DFT results

When InScCl6 in C2 is calculated with PET-OMat-S+D3(BJ) (machine-learned potential), the formation energy per atom is -1.91 eV/atom. We ran DFT-HSE06 on CdCoOS in P4/nmm and found that its net magnetic moment μ is 0.71 Bohr magnetons per atom. We ran DFT (LDA) on Li2CaPH in Cmcm (remark: doubtful: it includes the strain energy of another functional's geometry) and found that its formation energy per atom is -0.81 eV/atom. We ran SevenNet-0 (machine-learned potential) on indium disilicate (In2Si2O7) in P21/m and found that its formation energy per atom is -2.22 eV/atom. We ran WC on orthorhombic distrontium silicide and found that its m_h* (harmonic average over directions) is 0.186 m_0. When Fe3Al2Ga in P-3m1 is calculated with DFT-r2SCAN, the net magnetic moment μ is 1.00 Bohr magnetons per atom. We ran DFT-HSE06 on TaNbO4 in Pmn21 and found that its calculated energy gap is 0.00 eV. When Ti2VSi3 in Amm2 is calculated with DFT-r2SCAN, the N(E) within ~0.2 eV of E_F is 0.553 states/eV per atom. We ran DFT (LDA) on Mn2Co3Ge in P-3m1 and found that its net magnetic moment μ is 1.50 Bohr magnetons per atom. We ran DFT-PBEsol on Cs2HfI3Cl3 in Fmm2 and found that its formation energy per atom is -1.78 eV/atom. We ran DFT-r2SCAN on Sc4ZrS in C2/c and found that its calculated energy gap is 0.00 eV. When body-centered cubic silver (uniaxial strain ∥ [001]: +3.6%, transverse dimensions constant) is calculated with r2SCAN+D3(BJ), the calculated energy gap is 0.00 eV. As measured, unstrained Ag (phase not stated) has a band gap of 0 eV (a metal, no gap). We ran HISS+SOC on LuGaSn2 in P4/nmm and found that its N(E) within ~0.2 eV of E_F is 0.284 states/eV per atom. We ran HSE06+D3 on C4H2N4S4 in C2/c (at a pressure of 6 GPa) and found that its calculated energy gap is 4.07 eV. When Ag2HgGeO4 in Aem2 is calculated with DFT-r2SCAN, the mean atomic volume is 15.2 Å^3/atom. When MgV2O5 in Cmcm (+2.25% shear strain between [001] and [100]) is calculated with DFT-r2SCAN, the calculated energy gap is 1.25 eV. When Ba3SrNb2O9 in P-3m1 ([0001], [11-20] shear strain component = +4.5%) is calculated with DFT-HSE06, the calculated minimum vertical band gap is 4.425 eV. When RuCu8 in I4/mmm is calculated with DFT-PBEsol, the formation energy per atom is 0.14 eV/atom. We ran MACE-MPA-0 (machine-learned potential) on silver aluminum telluride (AgAlTe2) in Amm2 and found that its formation energy per atom is -0.30 eV/atom. We ran PET-OMat-S (machine-learned potential) on Ta2RuCo3 in R-3m and found that its formation energy per atom is -0.19 eV/atom. When wurtz-stannite AgCd2GaS4 (-1.5% equibiaxial strain in (001)) is calculated with TASK, the m_h* (harmonic average over directions) is 0.704 m_0. We ran DFT (LDA) on MoNi3Co2 in P-6m2 (remark: doubtful) and found that its magnetocrystalline anisotropy energy (positive for an easy axis) is 0.070 meV atom⁻¹ and its K_MCA (> 0 for an easy axis) is 0.981 MJ/m³. We ran MACE-MPA-0 (machine-learned potential) on Ti2V2C3 in R3m (at 3 GPa) and found that its mean atomic volume is 10.5 Å^3/atom. We ran DFT-PBEsol on Y6Cu6InGe2 in C2/m (at a pressure of 5 GPa) and found that its mean atomic volume is 18.5 Å^3/atom.